a-SiO2 surface at a coverage of 4.1 OH/nm², band of the O-H stretch of hydrogen-bonded OH bonded to Si (the lower in wavenumber of 2 such; one mode per cell) at the reacting site after the step O-H* + O-Ru(C5H5)* → (O)2Ru* + CpH (earlier: RuCp2 binds at O-H and loses Cp as CpH), cell area 1.5 nm²
functional: r²SCAN+rVV10
remark: such values missed their lab check in r2SCAN+rVV10; one small patch, and a learned potential made the glass; the product may have lower forms
harmonic frequency: 3453 1/cm
vibrational wavenumber in the harmonic approximation with hydrogen exchanged for deuterium: 2519 1/cm